crystal  space group  functional  remark  result
ordered Mg<sub>0.8</sub>Zn<sub>0.2</sub>S  I-4m2  r2SCAN+rVV10  -  hole eff. mass (directional harmonic avg.) 0.817 m₀
ordered LaCl<sub>1.5</sub>I<sub>1.5</sub>  P-6  SG4  -  hole eff. mass (directional harmonic avg.) 0.751 m₀
BaGe<sub>2</sub>O<sub>5</sub>  P-1  DFT (r2SCAN)  doubtful: two programs disagree under PBEsol  hole eff. mass (directional harmonic avg.) 2.571 m₀
Zn<sub>5</sub>Se<sub>2</sub>S<sub>2</sub>Te  Imm2  TASK  -  hole eff. mass (directional harmonic avg.) 0.410 m₀
InGa<sub>3</sub>Al<sub>3</sub>N<sub>7</sub>  R3m  DFT (LDA)  -  hole eff. mass (directional harmonic avg.) 0.626 m₀
CdZn<sub>3</sub>Se<sub>3</sub>Te  R3m  mBEEF  -  hole eff. mass (directional harmonic avg.) 0.295 m₀
Ag<sub>2</sub>CaPbCl<sub>6</sub>  R3  DFT-PBEsol  doubtful  hole eff. mass (directional harmonic avg.) 1.302 m₀
NaGaGe  P6<sub>3</sub>/mmc  DFT-PBEsol  doubtful  hole eff. mass (directional harmonic avg.) 0.316 m₀
In7As2P5  R3m  N12  doubtful: the gap is so narrow that the bands may be inverted  hole eff. mass (directional harmonic avg.) 0.079 m₀
B4AsP3  P-43m  DFT-PBEsol  -  hole eff. mass (directional harmonic avg.) 0.277 m₀; Voigt–Reuss–Hill shear modulus 152.8 GPa; Hill-averaged Young's modulus 348.8 GPa; maximum phonon frequency at Γ (simulation cell) 783.4 cm⁻¹; mixing energy relative to BP and BAs in the F-43m structure 12.14 meV per atom; isotropic Poisson ratio (VRH) 0.141
HfZrSn<sub>2</sub>O<sub>8</sub>  Immm  DFT (r2SCAN)  -  hole eff. mass (directional harmonic avg.) 1.720 m₀; maximum phonon frequency at Γ (simulation cell) 771.6 cm⁻¹; mixing energy relative to HfSnO<sub>4</sub> and ZrSnO<sub>4</sub> in the Cmmm structure 0.134 meV per atom
Ba<sub>2</sub>CaPbTe<sub>4</sub>  P2/m  DFT (r2SCAN)  doubtful  hole eff. mass (directional harmonic avg.) 0.635 m₀